Task: estimate the ωB97X-D3(BJ) result for the transition state (TS) of CH3CH2SH(g) + cyclo[NHSiH2NHSiH2](g) → CH3CH2SSiH2NHSiH2NH2(g) (singlet path; second reactant: a molecular model of a silazane ring of two Si; surface modeled: silicon nitride).
Answer: magnitude of the imaginary frequency 1302 cm-1 and total Hirshfeld charge on the first reactant's atoms 0.04 e

Q: What does ωB97X-D3(BJ) give for the transition structure for formation of BCl2N(CH3)2 and SiH3Cl via gas-phase ligand exchange of BCl3 with SiH3N(CH3)2 (singlet pathway)?
A: The magnitude of the imaginary frequency is 192 cm-1 and the total Hirshfeld charge on the first reactant's atoms is -0.10 e.